Q: What does r²SCAN+SOC give for a vanadium dopant on a tantalum site (next to 5 Ta and 3 W) in intermetallic Ta4W3 in R-3m (on 1 of 16 sublattice sites)?
A: The density of states within about 0.4 eV of the Fermi level is 0.836 states/eV per atom.

Q: What does DFT-r2SCAN give for intermetallic FeCo23Ni6Cu6 in P31m?
A: The density of states within about 0.4 eV of the Fermi level is 0.744 states/eV per atom, the spin polarisation near the Fermi level is -63.48 % and the largest spin moment on one atom is 2.837 μB.

Task: estimate the DFT-HSE06 result for Br_Te in hafnium telluride Hf5Te4 in I4/m (on 1 of 12 sublattice sites).
Answer: density of states within about 0.4 eV of the Fermi level 0.442 states/eV per atom

Q: What does DFT-r2SCAN give for Pb_Cu in Cu2GeS3 in Imm2 (on 1 of 10 sublattice sites)?
A: The density of states within about 0.4 eV of the Fermi level is 0.171 states/eV per atom.

Q: What does DFT-HSE06 give for V_Y× (3-fold site) in intermetallic Y5Pd2Ag in Fmmm (32 atoms per supercell)?
A: The density of states within about 0.4 eV of the Fermi level is 0.844 states/eV per atom.

Task: estimate the DFT-PBEsol result for intermetallic IrCu2Al9 in P4/mmm.
Answer: density of states within about 0.4 eV of the Fermi level 0.336 states/eV per atom

Q: What does HSE03 give for Ca3Pd9B2Ge in P-3?
A: The density of states within about 0.4 eV of the Fermi level is 0.291 states/eV per atom.

Q: What does WC give for Bi_Sn× in intermetallic LaSnBi2 in P4/mmm (32 atoms per supercell)?
A: The density of states within about 0.4 eV of the Fermi level is 0.619 states/eV per atom.

Task: estimate the BEEF-vdW result for NbCoCu in Amm2.
Answer: density of states within about 0.4 eV of the Fermi level 1.280 states/eV per atom, spin polarisation near the Fermi level -7.78 % and largest spin moment on one atom 1.100 μB

Task: estimate the DFT-PBEsol result for In_Ta in D022 TaAl3 (on 1 of 9 sublattice sites).
Answer: density of states within about 0.4 eV of the Fermi level 0.273 states/eV per atom

Q: What does OFR2 give for Ga substituting for Al in TiRhCuAl in F-43m (1 in 8)?
A: The density of states within about 0.4 eV of the Fermi level is 0.676 states/eV per atom.

Q: What does BEEF-vdW give for Ni5Cu3In4 in P3m1?
A: The density of states within about 0.4 eV of the Fermi level is 0.544 states/eV per atom.

Task: estimate the HSEsol result for Ag_Mg in intermetallic MgY4AuZn2 in R-3m (on 1 of 4 sublattice sites).
Answer: density of states within about 0.4 eV of the Fermi level 0.568 states/eV per atom

Task: estimate the r²SCAN+D3(BJ)-ATM+SOC result for v_Zr× (site 1 of 4) in Zr4VCN4 in P1 (30 atoms per supercell).
Answer: density of states within about 0.4 eV of the Fermi level 0.326 states/eV per atom

Q: What does optB88-vdW give for Ca2RuIrO6 in C2/m?
A: The density of states within about 0.4 eV of the Fermi level is 0.617 states/eV per atom, the spin polarisation near the Fermi level is -1.61 % and the largest spin moment on one atom is 0.575 μB.

Task: estimate the DFT-PBEsol result for C substituting for B in YB6 in Pm-3m (1 in 24).
Answer: density of states within about 0.4 eV of the Fermi level 0.128 states/eV per atom

Q: What does optPBE-vdW give for La8Sb2Se5S in Cm (widely separated impurity pair)?
A: The density of states within about 0.4 eV of the Fermi level is 0.637 states/eV per atom.

Task: estimate the DFT-PBEsol result for Sn_Al (next to 2 Al, 4 B and 8 Fe) in iron aluminum boride Fe4Al3B2 in P4/mmm (on 1 of 12 sublattice sites).
Answer: density of states within about 0.4 eV of the Fermi level 0.598 states/eV per atom

Q: What does DFT-HSE06 give for ZrPtSe2Te2 in P3m1?
A: The density of states within about 0.4 eV of the Fermi level is 0.246 states/eV per atom.

Task: estimate the WC result for TaSiGe2 in P-4m2.
Answer: density of states within about 0.4 eV of the Fermi level 0.730 states/eV per atom

Task: estimate the SG4 result for the palladium telluride Pd20Te7 in R-3.
Answer: density of states within about 0.4 eV of the Fermi level 0.461 states/eV per atom

Q: What does HISS give for intermetallic Ta2TiW3Mo10 in Pmmm?
A: The density of states within about 0.4 eV of the Fermi level is 0.372 states/eV per atom.

Q: What does N12 give for Zr substituting for Hf (18-fold site) in Hf2Ni12P7 in P-6 (1 in 4)?
A: The density of states within about 0.4 eV of the Fermi level is 0.470 states/eV per atom.

Task: estimate the DFT-PBEsol result for Sn substituting for Al in LuIrAl in P-62m (11.1% Sn).
Answer: density of states within about 0.4 eV of the Fermi level 0.528 states/eV per atom